Calculated properties

Q: What does DFT (PBE) give for Ca2HfZrS6 (space group R3) (at 8 GPa)?
A: The unit cell dimension a is 6.590 Å, the cell length c is 17.32 Å, the ρ is 4.147 g cm⁻³, the mean NN distance is 2.536 Å, the shortest center-to-vertex distance in the Ca coordination polyhedron is 2.628 Å and the largest Ca–ligand distance in the first coordination shell is 2.795 Å.

Q: What does PBE+D3(BJ) give for VBrCl (space group Cm) (at 2 GPa)?
A: The unit cell dimension a is 5.931 Å, the cell parameter along the b axis is 3.634 Å, the cell length c is 5.792 Å, the ρ is 4.426 g cm⁻³, the mean NN distance is 2.488 Å and the shortest center-to-vertex distance in the Cl coordination polyhedron is 2.453 Å.

Task: estimate the DFT (PBE) result for In2Al2AsPSb2 (space group Pmm2) (-1.5% uniaxial strain along [100]).
Answer: unit cell dimension a 4.237 Å, cell parameter along the b axis 4.366 Å, cell length c 12.37 Å, ρ 4.595 g cm⁻³, mean NN distance 2.576 Å and shortest center-to-vertex distance in the In coordination polyhedron 2.624 Å

Task: estimate the DFT (PBEsol) result for α-molybdenum disilicide (at 4 GPa).
Answer: unit cell dimension a 3.169 Å, cell length c 7.779 Å, ρ 6.468 g cm⁻³, mean NN distance 2.575 Å, shortest center-to-vertex distance in the Mo coordination polyhedron 2.583 Å and largest Mo–ligand distance in the first coordination shell 2.604 Å
When MoSi2 (I4/mmm) at ambient pressure is measured, the density is 6310 kg/m³ (294 K). When MoSi2 (tetragonal, I4/mmm) at ambient pressure is measured, a = 3.2, c = 7.8 Å.

Q: What does PBE+D3(BJ) give for Al4Se3Te3 (space group P2/m) (+1% biaxial strain in the (001) plane)?
A: The unit cell dimension a is 6.697 Å, the cell parameter along the b axis is 3.802 Å, the cell length c is 9.584 Å, the ρ is 4.952 g cm⁻³, the mean NN distance is 2.583 Å and the shortest center-to-vertex distance in the Se coordination polyhedron is 2.456 Å.

Q: What does DFT (PBE) give for HfC (hafnium carbide) (space group P63mc) (-0.5% biaxial strain in the (0001) plane)?
A: The unit cell dimension a is 3.646 Å, the cell length c is 10.93 Å, the ρ is 10.06 g cm⁻³, the mean NN distance is 2.159 Å, the shortest center-to-vertex distance in the C coordination polyhedron is 2.140 Å and the largest C–ligand distance in the first coordination shell is 2.203 Å.
When unstrained HfC (NaCl type, Fm-3m) is measured, the density is 12.67 g/cm³ (X-ray density).

Q: What does DFT (PBEsol) give for NiAg2Al5 (space group Pmm2) (+2.4% biaxial strain in the (001) plane)?
A: The unit cell dimension a is 3.060 Å, the cell parameter along the b axis is 3.880 Å, the cell length c is 10.53 Å, the ρ is 5.439 g cm⁻³, the mean NN distance is 2.547 Å and the shortest center-to-vertex distance in the Ag coordination polyhedron is 2.474 Å.

Q: What does DFT (PBEsol) give for GaAl3N4 (space group Cm) (-0.5% biaxial strain in the (001) plane)?
A: The unit cell dimension a is 11.39 Å, the cell parameter along the b axis is 3.115 Å, the cell length c is 5.425 Å, the ρ is 4.040 g cm⁻³, the mean NN distance is 1.893 Å and the shortest center-to-vertex distance in the Al coordination polyhedron is 1.881 Å.

Q: What does DFT (PBEsol) give for MnPtNi2 (space group Pmm2) (+1% biaxial strain in the (001) plane)?
A: The unit cell dimension a is 2.727 Å, the cell parameter along the b axis is 4.211 Å, the cell length c is 4.329 Å, the ρ is 12.28 g cm⁻³, the mean NN distance is 2.518 Å and the shortest center-to-vertex distance in the Mn coordination polyhedron is 2.509 Å.

Task: estimate the PBE+U result for EuGa2B2O7 (space group Cmcm).
Answer: unit cell dimension a 11.89 Å, cell parameter along the b axis 8.439 Å and cell length c 5.818 Å

Q: What does DFT (PBE) give for Ta2O5 (tantalum pentoxide) (space group Cmmm) (-0.8% uniaxial strain along [001])?
A: The unit cell dimension a is 3.875 Å, the cell parameter along the b axis is 13.15 Å, the cell length c is 3.860 Å, the ρ is 7.462 g cm⁻³, the mean NN distance is 1.945 Å and the shortest center-to-vertex distance in the O coordination polyhedron is 1.916 Å.
In experiments on unstrained Ta2O5 (phase not stated), the density is 8.2 g/cm³ (printed as specific gravity).

Q: What does DFT (PBE) give for Ge5SiN8 (space group Pm) (at 10 GPa)?
A: The unit cell dimension a is 7.929 Å, the cell parameter along the b axis is 3.046 Å, the cell length c is 7.950 Å, the ρ is 5.028 g cm⁻³, the mean NN distance is 1.801 Å and the shortest center-to-vertex distance in the Ge coordination polyhedron is 1.819 Å.